trigonal Mo2C [P-31m, #162], (0001) slab, terminated by a half-occupied layer of C, with 3 Mo beneath by DFT (r2SCAN) => specific surface energy 2.98 J m-2
tetragonal ErFe4Al8 [I4/mmm, #139], (110) slab, terminated by a half-occupied layer of Fe, with 2 Al beneath by DFT (r2SCAN) => direction-averaged surface stress (tensile positive) 0.8 N/m
SrMgB2O5 [P21/c], B vacancy, site 4e at 0.18 0.09 0.43 by r²SCAN with HSE06 band edges => ZPL for capture of a valence-band hole (initial charge state -2) 3.70 eV, lattice relaxation energy for hole capture by the -2 charge state 2.49 eV, mean phonon energy ħω for hole capture at q = -2 29 meV, lower bound on the Huang–Rhys factor S for hole capture in charge state -2 86.8, classical hole capture barrier from the configuration coordinate diagram (initial charge -2) 0.15 eV, peak emission energy E_em for hole capture at charge -2 (if radiative) 1.21 eV
monoclinic Ba4PtN [C2/m, #12] by r²SCAN+rVV10 => minimum Ba–N interatomic distance 2.71 angstrom, minimum Ba–Pt interatomic distance 3.00 angstrom
corundum Al2O3, N_i migration, q = -3 by DFT (r2SCAN) => three-dimensional migration energy 2.48 eV
orthorhombic Ba4Hf3TiO12 [Amm2, #38], (100) slab, TiO2-terminated, with BaO beneath, from the bulk band edges by DFT (r2SCAN) => ionization energy 6.48 eV
tetragonal EuZn2Ge2 [P4/nmm, #129], dilute In solute by DFT (r2SCAN) (remark: it replaces Ge; with a chemical potential of -0.06 eV for the replaced atom) => dissolution energy from the elemental solute 0.07 eV
cubic Co8RuS8 [Fm-3m, #225] by DFT (r2SCAN) => magnetic moment 0.00 Bohr magnetons per atom